Computed values

| formula | system | functional | remark | result |
|---|---|---|---|---|
| tetragonal (P42/nmc) Hf0.5Zr0.5O2 with Mg on 6.25% of the cation sites and compensating vacancies on 3.12% of the O sites | stress-free, one quasi-random Hf15Zr15Mg2O62 cell | DFT-PBEsol | the same calculation in r2SCAN+rVV10 missed its lab check; the tetragonal cell is distorted, and is tetragonal only on average | mean static dielectric constant at fixed strain 43.7; smallest principal static relative permittivity, strain-clamped 21.8; median principal value of the static relative permittivity tensor, constant strain 40.3; largest principal static relative permittivity ε^S 69.0 |
| Gd-doped monoclinic HfO₂ (P21/c) with Gd on 6.25% of cation sites and charge-compensating vacancies on 1.56% of O sites | clamped to the polar phase's (111) plane at -1% biaxial strain, in its own lowest orientation, one quasi-random Hf30Gd2O63 cell | DFT-PBEsol | not checked against measurements; the monoclinic phase is strongly distorted | mean static dielectric constant at fixed strain 22.9; clamped static ε_⊥, with the long axis at approx. 55° and the twofold axis at approx. 55° to the film normal and the normal within its acute angle 22.3; mean high-frequency relative permittivity 4.90; smallest principal static relative permittivity, strain-clamped 16.9; median principal value of the static relative permittivity tensor, constant strain 22.0; largest principal static relative permittivity ε^S 29.7 |
| rutile cell of 8 TiO₂ formula units in which zirconium replaces 2 of the titanium atoms | one quasi-random cell, stress-free, space group P1, the ideal rutile cell's axes a ≤ b, single domain at 0 K and fixed strain | DFT-PBEsol | the same calculation in r2SCAN+rVV10 missed its lab check; the cell is polar, so this may be a frozen ferroelectric's response; undoped rutile TiO2 comes out much too soft | isotropic average of the static dielectric tensor 110; ε_s along a 96.9; static κ along the b axis 127; total (ionic + electronic) dielectric constant in the c direction 108 |
| polar orthorhombic (Pca21) HfO₂ with Mg on 3.12% of the cation sites and compensating vacancies on 1.56% of the O sites | (111) film at -1% biaxial strain, one quasi-random Hf31MgO63 cell | DFT (LDA) | not checked against measurements | mean static dielectric constant at fixed strain 20.4; out-of-plane static relative permittivity of the film, strain-clamped 21.3; mean high-frequency relative permittivity 5.08; ε_11^S (static, a = long axis) 18.3; ε_22^S (static) 22.0; polar-axis (c) static dielectric constant, strain-clamped 20.9 |
| Hf₀.₅Zr₀.₅O₂ in the tetragonal P42/nmc phase with 12.5% lanthanum and 12.5% niobium substitution on the cation sublattice | stress-free, one quasi-random Hf12Zr12La4Nb4O64 cell | DFT-HSE06 | the same calculation in r2SCAN+rVV10 missed its lab check; the tetragonal cell is distorted, and is tetragonal only on average | mean static dielectric constant at fixed strain 33.7; smallest principal static relative permittivity, strain-clamped 20.6; median principal value of the static relative permittivity tensor, constant strain 34.7; largest principal static relative permittivity ε^S 45.7 |
| HfO₂ in the tetragonal P42/nmc phase with 6.25% aluminum and 6.25% niobium substitution on the cation sublattice | clamped to the polar phase's (001) plane at +2% biaxial strain, in its own lowest orientation, one quasi-random Hf28Al2Nb2O64 cell | DFT (LDA) | the same calculation in r2SCAN+rVV10 missed its lab check; the tetragonal cell is distorted, and is tetragonal only on average | mean static dielectric constant at fixed strain 25.7; clamped static out-of-plane κ for a fourfold axis lying in the film plane 29.0; smallest principal static relative permittivity, strain-clamped 17.3; median principal value of the static relative permittivity tensor, constant strain 27.0; largest principal static relative permittivity ε^S 32.9 |
| monoclinic (P21/c) ZrO₂ where La and Gd occupy 6.25% and 6.25% of the cation sites and compensating vacancies occupy 3.12% of the O sites | stress-free, one quasi-random Zr28La2Gd2O62 cell | DFT-r2SCAN | - | mean static dielectric constant at fixed strain 21.1; smallest principal static relative permittivity, strain-clamped 18.0; median principal value of the static relative permittivity tensor, constant strain 21.8; largest principal static relative permittivity ε^S 23.4 |
| perovskite SrTiO3 with 4 Sn for Ti in 8 formula units | one quasi-random cell, stress-free, space group Cc, pseudocubic axes a ≤ b ≤ c, single domain at 0 K and fixed strain | r2SCAN+rVV10 with PBEsol's Born charges and ε∞ | this method missed its lab check; a very soft mode makes the permittivity uncertain along one axis; the cell is polar, so this may be a frozen ferroelectric's response; omits the quantum motion that keeps real SrTiO3 non-polar | isotropic average of the static dielectric tensor 69.3; ε_s along a 136; static κ along the b axis 35.9; total (ionic + electronic) dielectric constant in the c direction 35.9 |